Simulation summary

r2SCAN predicts that trigonal Ag2 Mg6 Rh1 (P-3m1) has a formation energy of -0.19 eV per atom.
PET-OMAD-S (machine-learned potential) predicts that the (010) surface of Pd3Au2Al (Cmmm) (18.6 Å film) has a γ_surf of 1.64 J m⁻².
r2SCAN predicts that Hf substituting for Y (Hf_{Y}) in hexagonal Y1 Zr11 (P6/mmm) (site fraction 1/4) has a density of states N(E) averaged over approximately EF ± 0.4 eV of 1.154 states/eV per atom.
r2SCAN+D4 gives monoclinic Ga2 Se4 Te1 (C2/m) a formation energy of -0.50 eV per atom.
PBEsol gives Cd substituting for Cr (Cd_{Cr}) in C15 NbCr2 (Fd-3m) (site fraction 1/16) a substitutional energy of 1.77 eV.
r2SCAN+rVV10 gives monoclinic ordered NbTe1.5Se1.5 (Pm) (remark: doubtful: it includes the strain energy of another functional's geometry) an enthalpy of mixing ΔH_mix from the P21/m end members NbTe3 and NbSe3 of 11.05 meV/atom.
HSE06 gives trigonal Ba3 Ge2 Ni1 O8 (P-3m1) (remark: doubtful) a calculated largest gap near EF of 5.025 eV.
r2SCAN+D3(BJ) predicts that a neutral In vacancy (site 1 of 2) in In2Ga2S3Te (P3m1) (32-atom cell) (remark: doubtful) has a total spin magnetic moment of the cell of 0.999 μ_B.
vdW-DF3-opt2 gives monoclinic Pt4 S2 Se3 Te3 (Pm) a density of states N(E) averaged over approximately EF ± 0.4 eV of 0.305 states/eV per atom.
r2SCAN predicts that Co substituting for Cu (Co_{Cu}) (site 1 of 2) in orthorhombic Cu3 O5 Sr2 (Cmmm) (site fraction 1/12) has a highest spin magnetic moment among all atomic sites of 2.350 μ_B.
r2SCAN predicts that a cubic Ir1 Mo1 Ta1 Ti1(110) slab (F-43m) (film thickness 6.6 Å) has a density of states N(E) averaged over approximately EF ± 0.2 eV of 0.798 states/eV per atom.
PBEsol gives Zn substituting for Ga (Zn_{Ga}) (next to 1 In, 1 S and 2 Se) in a sheet of Ga3 In1 S1 Se3 (site fraction 1/12) (remark: doubtful) an electron affinity χ of 5.49 eV.